DFT results

We ran r²SCAN on Cs2PdBi2 intermetallic (Cmcm) and found that its mean atomic volume is 41.9 A^3/atom.